* Cu3TaAs2I2 in Cmm2, at 6 GPa: GGA-PBEsol lattice constant a 7.945 Å, lattice constant b 7.650 Å, lattice constant c 5.526 Å, density 7.665 g/cm³, mean distance to the nearest neighbour 2.411 Å, shortest distance from As to its first shell of neighbours 2.337 Å
* ScInO3 in P63/mmc: GGA-PBEsol lattice constant a 3.431 Å, lattice constant c 12.54 Å, density 5.399 g/cm³, mean distance to the nearest neighbour 2.082 Å, shortest distance from In to its first shell of neighbours 2.230 Å, longest distance from In to its first shell of neighbours 2.230 Å
* ordered Ga0.5Al0.5N in P3m1, (0001)-plane biaxial strain: +1.5%: HSE06@PBE theoretical band gap 3.8 eV
* Hf3Ti2N5 in R-3m: r²SCAN density of states within about 0.2 eV of the Fermi level 0.346 states/eV per atom